Calculated properties

[r2SCAN meta-GGA] Ga3N4Y (space group Cm): rigidity modulus = 57 GPa, Young's modulus (Y) = 153 GPa
[r2SCAN meta-GGA] Au2CaMg4 (space group P42/mnm): rigidity modulus = 21 GPa, Young's modulus (Y) = 56 GPa
[r2SCAN+rVV10] Be2CuGaSe4 (space group I-4): rigidity modulus = 43 GPa, Young's modulus (Y) = 110 GPa
[r2SCAN meta-GGA] AgInMgSe3 (space group C2221): rigidity modulus = 15 GPa, Young's modulus (Y) = 41 GPa